DFT results

Q: What does LAK on r2SCAN geometries give for an In atom (bonded to 6 O; 3.53 Å from the defect) at an O vacancy holding one H (charge -1; as H on metal; the missing O was bonded to 3 In and 1 Ga; nearest metals In at 1.6 Å, In at 1.8 Å, In at 2.2 Å, Zn at 3.5 Å and Ga at 3.6 Å) in amorphous InGaZnO4 (remark: such values missed their lab check, which had only other elements; a learned potential made the glass; metals trap two of the electrons, and in HSE06 such forms are almost never as stable as charge +1)?
A: The ¹¹⁵In quadrupolar coupling constant C_Q is 266 MHz.